Computed values

crystal; system; functional; remark; result
β-Si3N4(0001) with 6.0 NH2 and 6.0 NH per nm²; etch step (*N)2(*NH)Si(NH2) + HF(g) + HF(g) → (*N)(*NH)SiF(NH2) + *NH + HF(g) (HF breaking the Si-N back bond (to *N), with a second HF as the proton's relay), 1.50 nm² cell; transition-state theory on rev-vdW-DF2//r²SCAN+rVV10; "r2SCAN+rVV10 missed its lab check on barriers; a higher saddle may lie on the way; the products lie above the transition state; the saddle covers only a later part of the step"; "log10 of the rate constant of crossing the barrier in s⁻¹ (from the adsorbed state, 25 °C) -21.6; log10 of the rate constant of crossing the barrier in s⁻¹ (from the adsorbed state, 250 °C) -7.0; log10 of the rate constant of crossing the barrier in s⁻¹ (from the adsorbed state, 600 °C) 0.9"
(101) surface of α-cristobalite SiO2 with 4.9 Q³ silanols per nm²; "reaction O-SiH2(SiH3)* + NH3 → O-SiH2(NH2)* + SiH4 (co-reactant's ligand exchange; following O-H* + Si3H8 → O-SiH2(SiH3)* + SiH4; the grafted Si is bonded to one O of the surface), periodic cell with a 1.63 nm² cross section"; transition-state theory on HSE06-D3(BJ)//r²SCAN+rVV10 with a CCSD(T) cluster correction; "r2SCAN+rVV10 missed its lab check on barriers; a higher saddle may lie on the way"; "log10 of the rate constant of crossing the barrier in s⁻¹ (from the adsorbed state, 300 °C) -3.4; log10 of the rate constant of crossing the barrier in s⁻¹ (from the adsorbed state, 400 °C) -1.1"
H-terminated Si(100)-(2×1) with one H per dimer atom; reaction Si-H* + BMe3 → Si-BMe2* + CH4 (ligand exchange on a hydrogen-ended surface), periodic cell with a 1.18 nm² cross section; transition-state theory on r²SCAN+rVV10; not checked against measurements; "log10 of the rate constant of crossing the barrier in s⁻¹ (from the adsorbed state, 300 °C) 1.5; log10 of the rate constant of crossing the barrier in s⁻¹ (from the adsorbed state, 400 °C) 2.9"
Ge(111) with a monolayer of H (one on each outermost Ge atom); etch step (*Ge)GeH2Cl + HF(g) + H2O(g) → *GeH + GeH2ClF(g) + H2O(g) (HF breaking the last Ge-Ge back bond, with H2O as the proton's relay), periodic slab with a lateral area of 1.25 nm²; transition-state theory on r²SCAN+rVV10; "this method missed its lab check on barriers; a barrierless path may exist"; "log10 of the rate constant of crossing the barrier in s⁻¹ (from the adsorbed state, 25 °C) -15.1; log10 of the rate constant of crossing the barrier in s⁻¹ (from the adsorbed state, 250 °C) -4.1; log10 of the rate constant of crossing the barrier in s⁻¹ (from the adsorbed state, 600 °C) 1.6"